According to ωB97M-V/SMD//B3LYP-D4 with 12 explicit outer waters, the aqueous complex-formation reaction Zn(H2PO4)(H2O)5⁺ + H2PO4⁻ = Zn(H2PO4)2(H2O)3⁰ + 2 H2O (ligand, in any protonation state: phosphate) (remark: this method missed its lab check; the method's mean absolute error on like measurements is 1.8 log units) has a log stability constant (log₁₀ K) at 25 °C of 0.1 and a ΔrG° at 25 °C of -0.3 kJ/mol.
At the LAK + Boltzmann transport with a constant relaxation time level, lithium zinc germanide (LiZnGe) (P-6m2, no. 187) (geometry optimized at the r²SCAN level) (remark: the same calculation in r2SCAN missed its lab check on Hall coefficients for a constant mean free path; so anisotropic that a polycrystal's value can lie far from the mean) shows a normal Hall coefficient at 295 K (low field along a, negative for n-type conduction) of 6.68 ×10⁻¹⁰ m³/C, a low-field ordinary Hall coefficient RH at 295 K for B ∥ c of 4.35 ×10⁻¹⁰ m³/C and a directional mean of the ordinary Hall coefficient for ωcτ ≪ 1 at 295 K (RH < 0 for electrons) of 5.91 ×10⁻¹⁰ m³/C.